Q: What does HSE06 give for a (001)-oriented surface of Cr₄SnS₈ [F4̄3m, No. 216] (15.0 Å slab)?
A: The largest spin moment on one atom is 2.984 μB.

Q: What does r2SCAN give for the Ga_Ge defect in BaInAuGe₂ [I4mm, No. 107] (sublattice concentration 1/10)?
A: The substitution energy is -0.16 eV.

Task: estimate the PBEsol result for the neutral Cᵢ defect in Zn₃GeSb₄ [I4̄2m, No. 121] (32 atoms/cell).
Answer: density of states within about 0.4 eV of the Fermi level 0.336 states/eV per atom

Task: estimate the BEEF-vdW result for the neutral V_P defect (site 2 of 6) in In₃AlNP₃ [R3m, No. 160] (supercell size: 48 atoms, reference: pure elements) (remark: doubtful: it includes the strain energy of another functional's geometry).
Answer: formation energy 3.39 eV

Q: What does PBEsol give for BaLaFeO₄ [I4mm, No. 107]?
A: The density of states within about 0.4 eV of the Fermi level is 0.294 states/eV per atom, the spin polarisation near the Fermi level is -52.78 % and the largest spin moment on one atom is 2.772 μB.

Task: estimate the rev-vdW-DF2 result for a (112̄0)-oriented surface of TaNbCN [P3m1, No. 156] (8.9 Å slab).
Answer: work function 4.50 eV

Task: estimate the r2SCAN+SOC result for a (010)-oriented surface of α-osmium tetraphosphide [P2₁/c, No. 14] (9.3 Å slab).
Answer: electron affinity 5.09 eV

Q: What does PBEsol give for the (010) surface of NdO2 [C2/m] (8.0 Å film)?
A: The electron affinity is 2.64 eV.

Q: What does SOGGA give for a (112̄0)-oriented surface of In₃Ga₂As₂Sb₃ [R3m, No. 160] (6.6 Å slab)?
A: The calculated band gap is 0.22 eV.

Q: What does r2SCAN give for a (110)-oriented surface of Hf₂ZrC₃ [I4/mmm, No. 139] (4.6 Å slab) (remark: doubtful)?
A: The work function is 3.05 eV.

Q: What does LDA give for a neutral Nb-on-Zr antisite in a sheet of HfZrNbS6 (36-atom cell)?
A: The work function is 5.81 eV.

Task: estimate the vdW-DF2 result for the neutral V_Na defect in Na₂LiRhH₆ [Fm3̄m, No. 225] (supercell size: 40 atoms, reference: pure elements) (remark: doubtful: it includes the strain energy of another functional's geometry).
Answer: formation energy 3.70 eV

Q: What does PBEsol give for Ta₄Pt₄Al₃In [P4̄3m, No. 215] (remark: doubtful)?
A: The mean electronic relative permittivity is 22.41 and the long-wavelength refractive index (mean over directions) is 4.734.

Task: estimate the PBEsol result for FrK2CrO4 [I-42m].
Answer: bulk modulus 35 GPa

Task: estimate the PBEsol result for a (100)-oriented surface of ScSeS [P1̄, No. 2] (11.2 Å slab).
Answer: ionization energy 4.60 eV

Task: estimate the HSE06 result for the neutral V_Pt defect in BaMg₂PtSi [I4mm, No. 107] (25 atoms/cell) (remark: doubtful: the average over energy may be far from the value at the Fermi level itself, and can even change the other way).
Answer: density of states within about 0.4 eV of the Fermi level 0.344 states/eV per atom